Simulation summary

| compound | case | method | remark | nearest-neighbour Ti–Ru spacing (minimum) [angstrom] | nearest-neighbour Ti–Al spacing (minimum) [angstrom] | Bader charge on the titanium solute [e] | additional expansion perpendicular to the boundary plane vs. the clean boundary [angstrom] |
|---|---|---|---|---|---|---|---|
| Ti substituting for Al at the Σ3 (111)[1-10] symmetric tilt grain boundary in CsCl-type RuAl | 1.62 solute atoms per nm² | DFT (r2SCAN) | the solute's site lies off the boundary plane | 2.54 | 3.02 | 1.45 | 0.02 |